{"compound": "ordered Cd₀.₅Zn₀.₅Te", "space_group": "P3m1, trigonal", "method": "HSE", "calculated band gap Eg [eV]": 1.6}
{"compound": "InSbTe2", "space_group": "P4/mmm", "system": "neutral Sb-on-In antisite, 32-atom cell", "method": "r²SCAN", "mean radial shift ⟨Δr⟩ of the defect's first neighbours (negative if inward) [Å]": -0.038, "largest displacement magnitude among host-lattice atoms [Å]": 0.044}